Simulation summary

With r²SCAN molecular dynamics, we obtain for the recoil ejection of HfCl3 from the surface of amorphous HfO2 with 6.7 OH per nm², then modified (added HCl: 5.0 per nm²) (kick along the outward normal to the group HfCl3 as a whole with ligands that it shared with its neighbours, which has 4 Hf-O and 1 Cl-Hf bonds to the surface and whose Hf lies 1.85 Å below the highest atom, 1.19 nm² cell at 0 K) (remark: not checked against measurements; may be off, as the trajectory didn't conserve energy well; a learned potential made the glass; the threshold for a recoil of one of its atoms alone could be quite different) a minimum recoil energy for the Hf to leave as HfCl₃(OH) of 7.93 eV.
Calculations on a Zn atom (with a share of the trapped electrons; neighbours O at 1.94, 2.07 and 2.16 Å; nearest metal Zn at 2.45 Å; 4.13 Å from the defect) at interstitial H (charge -1; as a hydroxyl; nearest metals Zn at 2.5 Å, Zn at 2.6 Å, Zn at 2.7 Å, Zn at 2.8 Å and Zn at 2.9 Å) in a-GaZnO (Ga:Zn = 1:5) with r²SCAN ΔSCF (remark: not checked against measurements; a learned potential made the glass; metals trap two of the electrons, and in HSE06 such forms are almost never as stable as charge +1; includes a lasting rearrangement of the glass; without the cell's charged background, about 0.2 eV higher per unit of positive charge) yield a Zn 2p XPS binding energy shift vs. the mean over Zn atoms in the defect-free film of 0.12 eV.
With ωB97M-V//ωB97X-D3(BJ), we obtain for the gas-phase oxidative addition Ru(Me-amd)2(CO) + CH4 → RuH(Me-amd)2(CH3)(CO) (Me-amd: N,N'-dimethylacetamidinate) an Eckart-barrier tunneling enhancement factor at the highest saddle point at 100 °C of 1, an Eckart-barrier tunneling enhancement factor at the highest saddle point at 200 °C of 1, an Eckart-barrier tunneling enhancement factor at the highest saddle point at 300 °C of 1 and an Eckart-barrier tunneling enhancement factor at the highest saddle point at 400 °C of 1.
With PBEsol, we obtain for tetragonal O2 Ti1 [P4₂/mnm] (rutile-type structure, uniaxial tension along [001], other stresses relaxed) (remark: past the first instability in r2SCAN) a true tensile stress at 30% strain of 49.7 GPa, a true tensile stress at 32.5% strain of 50.4 GPa, a true tensile stress at 35% strain of 50.8 GPa, a true tensile stress at 37.5% strain of 50.8 GPa, a true tensile stress at 40% strain of 50.6 GPa and a true tensile stress at 42.5% strain of 50.0 GPa.
Calculations on the aqueous oxidation of the Si-Si bond of Si(OH)3-Si(GeH3)3 (a cluster model of SiGe) by H2O2 (3 further explicit waters, etchant at 1 mol/L, multistep oxidation) with r²SCAN-D4/SMD//B3LYP-D4 (remark: this method missed its lab check) yield a Gibbs energy of activation at 25 °C taken as the largest increase from the reactants or any preceding minimum of 54.1 kJ/mol and a log10 of the reaction rate per bond in 1/s from the Eyring equation at 25 °C with 1 M etchant of 3.3.
Calculations on Mg solute at the Σ9(114)[1-10] STGB in bcc W (W substitutional site, 2.9 Å off the boundary plane, 1 solute/0.85 nm²) with r²SCAN (remark: this method missed its lab check) yield an E_seg relative to a substitutional site in bulk W (negative if bound) of 0.01 eV.
Calculations on a ligand-exchange intermediate for RhCl₃(g) + GeH₄(g) → RhHCl₂(g) + GeH₃Cl(g) (singlet spin state, its reacting bonds limited to the old rhodium–chlorine and the new rhodium–hydrogen) with ωB97X-D3(BJ) yield a r(Rh–Ge) for the extra bond linking the two reactants of 2.52 Å, a Mayer bond index of the additional Rh–Ge bond joining the two reactants of 0.54 and a sum of Hirshfeld charges on the atoms of the first reactant of -0.19 e.
Calculations on an In atom (bonded to 6 O; 2.78 Å from the defect) at interstitial H (charge -1; as H on metal; nearest metals Zn at 1.7 Å, Zn at 2.0 Å, In at 2.4 Å, In at 2.8 Å and Ga at 3.6 Å) in amorphous oxide with a metal composition of In:Ga:Zn = 2:3:1 with r²SCAN (remark: not checked against measurements; a learned potential made the glass; usually not the lowest form at this charge; includes a lasting rearrangement of the glass; without the cell's charged background, about 0.2 eV higher per unit of positive charge; with the core hole its sign may differ) yield an initial-state In 1s core-level binding energy shift relative to the In average in the defect-free film of 0.11 eV and an initial-state indium 1s core-electron binding energy minus that of the same atom without the defect of -0.03 eV.
Calculations on the F-S pair (F off-centre on a vacant Mo site and S on Mo's site) in Mo [Im-3m] (108-site supercell, 2.60 Å apart, on lattice sites 3.15 Å apart, sharing no host neighbours, F beside 4 Mo) with r²SCAN yield a minimum S-Mo distance of 2.39 Å and a S off-site displacement of 0.77 Å.
With HSE06 on r²SCAN geometries, we obtain for an O atom (bonded to 1 In and 2 Ga; 2.53 Å from the defect) at an O vacancy (charge +2; the missing O was bonded to 3 In and 1 Ga; nearest metals Ga at 1.8 Å, In at 2.1 Å, In at 2.1 Å, In at 2.6 Å and Ga at 3.8 Å) in a-InGaO (In:Ga = 2:1) (remark: such values missed their lab check; a learned potential made the glass; includes a lasting rearrangement of the glass) an electric quadrupole coupling constant C_Q of the O-17 nucleus of 4.00 MHz.
Calculations on an In atom (bonded to 4 O; 3.35 Å from the defect) at an O vacancy holding one H (charge +1; as H on metal; the missing O was bonded to 2 In and 1 Zn; nearest metals Zn at 2.0 Å, In at 2.1 Å, In at 2.5 Å, Zn at 2.8 Å and Zn at 3.2 Å) in a-InZnO (In:Zn = 1:5) with HSE06 on r²SCAN geometries (remark: such values missed their lab check, which had only other elements; a learned potential made the glass) yield a ¹¹⁵In nuclear quadrupole coupling constant (C_Q) of 211 MHz.
Calculations on Fe on Ga's site next to interstitial N in wurtzite GaN [P63mc] (charge 0, spin 2, about Cs symmetry, nucleus: Ga with 4 N at 1.93 to 1.96 Å, 3.18 Å from the atom with the most spin, mean of 2 alike) with r²SCAN on HSE06 geometries yield a ⁶⁹Ga quadrupole coupling constant of -4.46 MHz and a Voronoi atomic spin population ρ of 0.007 electrons.
With r²SCAN, we obtain for H interstitial close to the Ge(001)/SiO₂ interface (4.2 Å into Ge from interface 2, 2 Ge bonds at q = +1, 1 Ge bonds at q = -1) (remark: one site in one model; shallow levels aren't counted; its depth differs with its charge) a preferred charge state for a Fermi level at the Ge valence-band edge of 1 e and a charge state of lowest formation energy at the Ge conduction band minimum of -1 e.
Calculations on Br solute atom at an Se lattice site near the I2 SF on (0001) of hexagonal Cd1 Se1 [P6₃mc] (q = +1) with r²SCAN (VASP) yield a net atomic charge of Br from Bader analysis, site nearest the fault plane of -0.6 e, a minimum Br–Cd separation for the site nearest the fault plane of 2.908 Å, a distance of the Br atom from its nominal position when occupying the site nearest the fault plane of 0.01 Å, a Bader charge of Br far from the fault of -0.6 e, a d_min(Br–Cd) far from the fault of 2.911 Å and a distance of the Br atom from its ideal site in the bulk-like region far from the fault of 0.01 Å.
Calculations on Ir solute in orthorhombic Ni1 Si1 [Pnma] (chemical potentials bounded by the elemental phases or spontaneous vacancy formation, competing compounds not considered) with r²SCAN (remark: not checked against measurements) yield an activation energy for interstitial diffusion at equilibrium under Ni-rich conditions, referenced to the most stable site of 4.01 eV and an activation energy for interstitial diffusion at equilibrium under Si-rich conditions, referenced to the most stable site of 4.95 eV.
With PBEsol, we obtain for the band of the antisymmetric As-H stretch of AsH2 bonded to Si (one mode per cell) at the reacting site after the step AsH3(g) → AsH2* + H* (at an adatom and the nearest rest atom (bare Si and bare Si)) on clean Si(111)-2×2 with adatoms (1.5 nm² cell) (remark: not checked against measurements; the product may have lower forms) a surface-normal component of the infrared intensity per cell of 0.0 km/mol.
With r²SCAN ΔSCF on r²SCAN+rVV10 geometries, we obtain for a C atom (bonded to 3 H and C; one of 2 alike) of intact adsorbed HNEt2 on uncovered (111) face of copper (surface concentration Γ = 1.14 nm⁻²) (remark: its lab check passed, but had no case like this; the hole is probably overscreened in this small cell) a C 1s binding energy (referenced to the Fermi level, calibrated to one measured line) of 284.96 eV.
Calculations on a shorted capacitor of polar (Pca21) Hf0.5Zr0.5O2 (001) between Mo(110) electrodes (8 cation planes thick, ordered alloy, bcc Mo strained to fit the film, abrupt single-domain model, polarization counted from cubic fluorite, with Mo in place of all the outermost cations and 1 O added for each outermost cation at its top interface, polarized toward the top interface, at the interface that the polarization points away from) with r²SCAN+rVV10 (remark: not checked against measurements) yield a surface density of contacts between the film's O and the electrode's Mo of 18.9 per nm², a shortest O(film)–Mo(electrode) distance of 2.06 Å, an average O(film)–Mo(electrode) contact distance of 2.18 Å, a surface density of contacts between the film's Hf and the electrode's Mo of 12.6 per nm², a shortest Hf(film)–Mo(electrode) distance of 2.96 Å and an average Hf(film)–Mo(electrode) contact distance of 3.43 Å.
Calculations on P_Si + H near the HfO₂/Si(001) interface (interface 1 (HfO₂ on the upper Si(001) face), 8.5 Å into the Si) with HSE06 (remark: one site in one model; the passivant doesn't stay bonded at the defect; this method missed its lab check) yield an Et − Ev (+2/0), Si of 0.26 eV.
With DD-r²SCAN, we obtain for an oxygen-site vacancy paired with carbon incorporated on the oxygen sublattice in α-quartz SiO₂ (total magnetic moment 2 μB for q = 0 and 1 μB for q = -1) (remark: the spin is unsure; such values missed their lab check) a PL band width W(0 K) for electron capture by the 0 state of 0.71 eV and a FWHM at 0 K of the luminescence from hole capture by a centre of charge -1 of 0.72 eV.
With ωB97M-V//ωB97X-D3(BJ), we obtain for vapor-phase HCOOH addition to WOCl₄ producing W(HCOO)(OH)Cl₄ (remark: not checked against measurements) a singlet TS enthalpy relative to isolated reactants (T = 298 K) of 51.7 kJ/mol.
With optB86b-vdW on r²SCAN geometries, we obtain for platinum incorporated on the carbon sublattice in cubic C1 Nb1 [Fm-3m] (chemical potentials bounded by the elemental phases or spontaneous vacancy formation, competing compounds not considered) (remark: not checked against measurements) a defect formation energy of dissolved Pt, Nb-rich chemical potentials, bulk Pt reference of 3.18 eV and a defect formation energy of dissolved Pt, C-rich chemical potentials, bulk Pt reference of 3.31 eV.
Calculations on AbA BcB-stacked Janus bilayer MoSSe (S-Mo-Se/Se-Mo-S) (under +4% biaxial strain, stacking listed bottom to top, anions in uppercase) with rev-vdW-DF2 (remark: not checked against measurements) yield a ΔV (top vacuum − bottom vacuum) of -55.8 mV, a wavenumber of the rigid-layer shear mode of 20.1 cm^-1, an interlayer breathing mode of rigid layers of 32.9 cm^-1, a valence-band splitting Δv(K) between the two highest bands of 64 meV and an interlayer electrostatic potential difference (top minus bottom, averaged over each layer's atoms) of -53.8 mV.
Calculations on N2O adsorbed on Rh(111) precovered with 1.3 hfac per nm² (1.57 nm² cell, hfac: hexafluoroacetylacetonate) with RPBE//rev-vdW-DF2 (remark: the same calculation in rev-vdW-DF2 missed its lab check on clean surfaces) yield a ΔE_ads (negative for stable adsorption) of 0.46 eV.